First-principles data

PBEsol predicts that the (100) face of ScZrTe (scandium zirconium telluride) [P4/nmm, #129] (12.2-Å-thick slab) has a near-Fermi-level density of states (DOS, window half-width ≈ 0.2 eV) of 0.852 states/eV per atom.

WC predicts that Co2Hf3Si4 [C2/m] has a near-Fermi-level density of states (DOS, window half-width ≈ 0.2 eV) of 0.582 states/eV per atom.

SG4 predicts that WMo2Si6 (tungsten molybdenum silicide) [Fmmm, #69] has a near-Fermi-level density of states (DOS, window half-width ≈ 0.2 eV) of 0.079 states/eV per atom.

HSE06 predicts that the Pt-Cu-Zn compound PtCuZn3 [C2/c, #15] has a near-Fermi-level density of states (DOS, window half-width ≈ 0.2 eV) of 0.241 states/eV per atom.

HSEsol predicts that the (101) face of Cr-Al compound CrAl [P4/nmm, #129] (10.6-Å-thick slab) has a near-Fermi-level density of states (DOS, window half-width ≈ 0.2 eV) of 0.349 states/eV per atom.

r2SCAN predicts that the (101) face of Yb-Pb compound YbPb [P4/mmm, #123] (11.0-Å-thick slab) (remark: doubtful) has a near-Fermi-level density of states (DOS, window half-width ≈ 0.2 eV) of 2.706 states/eV per atom.

r2SCAN predicts that the (11-20) face of Ag-Al compound Ag4Al3 [R3m, #160] (7.3-Å-thick slab) (remark: doubtful) has a near-Fermi-level density of states (DOS, window half-width ≈ 0.2 eV) of 0.349 states/eV per atom.

r2SCAN predicts that the (100) surface of In8Sn3 [C2/m] (5.1 Å film) has a near-Fermi-level density of states (DOS, window half-width ≈ 0.2 eV) of 0.514 states/eV per atom.

HSE03 gives the (101) surface of LaCoSb2 [P4/nmm] (8.0 Å film) a near-Fermi-level density of states (DOS, window half-width ≈ 0.2 eV) of 0.217 states/eV per atom, a degree of spin polarisation around EF of 14.31 % and a maximum atom-resolved spin moment of 1.845 Bohr magnetons.

LDA gives the (100) surface of Au5Cu4Ga2 [C2/m] (8.6 Å film) a near-Fermi-level density of states (DOS, window half-width ≈ 0.2 eV) of 0.304 states/eV per atom.

r2SCAN predicts that the Ni-Au-Sn compound Ni3AuSn6 [R-3m, #166] has a near-Fermi-level density of states (DOS, window half-width ≈ 0.2 eV) of 0.349 states/eV per atom.

r2SCAN+rVV10 gives the Mn-Fe-Ni compound MnFe4Ni5 [P4/m, #83] a near-Fermi-level density of states (DOS, window half-width ≈ 0.2 eV) of 0.605 states/eV per atom, a degree of spin polarisation around EF of -47.37 % and a maximum atom-resolved spin moment of 3.627 Bohr magnetons.

r2SCAN+rVV10 predicts that the (0001) face of Sc-Rh compound Sc3Rh2 [P-3m1, #164] (5.5-Å-thick slab) has a near-Fermi-level density of states (DOS, window half-width ≈ 0.2 eV) of 0.674 states/eV per atom.

PBEsol predicts that the (001) face of Zr-Ir-Zn compound Zr2IrZn [P2_1/m, #11] (12.2-Å-thick slab) has a near-Fermi-level density of states (DOS, window half-width ≈ 0.2 eV) of 0.828 states/eV per atom.

r2SCAN predicts that a thin (100)-oriented layer of Ag-Al compound Ag5Al3 (~9 Å slab cut parallel to the {103} planes of the tetragonal parent structure) has a near-Fermi-level density of states (DOS, window half-width ≈ 0.2 eV) of 0.316 states/eV per atom.

HSE06 predicts that Cr2PdTe6 (chromium palladium telluride) [P-31m, #162] has a near-Fermi-level density of states (DOS, window half-width ≈ 0.2 eV) of 0.318 states/eV per atom, a degree of spin polarisation around EF of 7.08 % and a maximum atom-resolved spin moment of 3.255 Bohr magnetons.